Calculated properties

[PET-MAD-S 1.6 (machine-learned potential)] Cd4HgSeTe4 (space group I-4), -1.2% uniaxial strain along [110]: volume per atom = 33.8 Å³/atom
[PBEsol] Sr2TaNbF14 (space group Pm): mean electronic dielectric constant ε_∞ = 2.559, long-wavelength refractive index n_∞ averaged over polarisation directions = 1.600
[PBEsol] In4SnS3 (space group I4/mmm): bulk elastic modulus = 63 GPa
[HISS] Rh3Al5 (space group Fmm2): average DOS within approximately ±0.2 eV of the Fermi level = 0.306 states/eV per atom
[SevenNet-l3i5 (machine-learned potential)] BaSrY4O8 (space group F-43m): E_form = -3.28 eV per atom
[OFR2] Ti5AlC2 (space group P-6m2) (remark: doubtful: it includes the strain energy of another functional's geometry): E_form = -0.67 eV per atom
[r2SCAN] AgCu2Al (space group P4/mmm): D_calc = 7.975 g/cc, mean NN distance = 2.643 angstrom, lattice parameter a = 3.924 angstrom, c-axis length = 3.543 angstrom, Ag-site bond length averaged over the 12 nearest neighbours = 2.687 angstrom
[SevenNet-0 (machine-learned potential)] LaAg2GeSi (space group I4mm), ε_biax = -1.2% in the (001) plane: volume per atom = 20.4 Å³/atom
[r²SCAN+D4] LaCO3F (space group P-62m), shear strain of +3.6% between the [0001] and [11-20] directions: mean electronic dielectric constant ε_∞ = 3.103, long-wavelength refractive index n_∞ averaged over polarisation directions = 1.762
[LDA] PdTl2Br6 (space group Fm-3m): calculated bandgap = 0.27 eV
[LDA] MgH2CdO2Cl2 (space group P3m1): hole effective mass (harmonic mean over directions) = 1.151 m0
[rSCAN] Sc2GaZr3N6 (space group C2/m): average DOS within approximately ±0.4 eV of the Fermi level = 0.230 states/eV per atom